Computed values

β-Si3N4(0001) with NH2 and NH coverages of 6.0 and 6.0 nm⁻², band of the C-H stretch of CH3 bonded to N (the 3rd highest in wavenumber of 4 such; one mode per cell) at the reacting site after the step N-H* + Hf(NEtMe)4 → N-Hf(NEtMe)3* + HNEtMe, cell area 1.5 nm²
functional: DFT-PBEsol
remark: such values missed their lab check in r2SCAN+rVV10; the product may have lower forms
harmonic wavenumber: 2910 cm-1

a-SiO2 surface at a coverage of 4.1 OH/nm², band of the Si-O stretch of OH bonded to Si (mixed with the bend of OH bonded to Si; the higher in wavenumber of 2 such; one mode per cell) at the reacting site after the step O-H* + SiMe3Cl → O-SiMe3* + HCl, cell area 1.5 nm²
functional: r²SCAN+rVV10
remark: such values missed their lab check in r2SCAN+rVV10; one small patch, and a learned potential made the glass; the product may have lower forms
harmonic wavenumber: 993 cm-1

4H-SiC (P6_3mc), complex of a Cl-on-C substitution and interstitial H (Cl_C–H_i), 4H polytype, charge -1, C1 but nearly Cs symmetry, local vibrational mode: the 2nd highest of 3
functional: PBEsol at r²SCAN's lattice
harmonic wavenumber: 1396 cm-1

Si, complex of Ga on a lattice site and interstitial F (Ga_Si–F_i), charge 0, C1 symmetry, local vibrational mode: the only one, mainly a stretch of Si-F
functional: HSE06 at r²SCAN's lattice
harmonic wavenumber (64-site cell, one k-point): 748 cm-1